First-principles data

r2SCAN+rVV10 run on Mn2NiP3O9F3 (space group #36) finished: largest atomic moment = 4.12 μB, magnetisation = 0.00 T, lead of parallel spins over the best other order = -7 meV per magnetic atom